We ran r2SCAN+rVV10 with HSE06 band edges on tetragonal NbAs(103) deposited on fluorite CaF2(111) (remark: this method failed a lab check: a barrier's change between two metals on one substrate) and found that its electron injection barrier is 3.46 eV and its hole injection barrier is 6.03 eV.
When tetragonal Ni3P(101) deposited on orthorhombic As2O5(110) is calculated with r2SCAN+rVV10 with HSE06 band edges (remark: this method failed a lab check: a barrier's change between two metals on one substrate), the electron injection barrier is 0.21 eV and the hole injection barrier is 3.58 eV.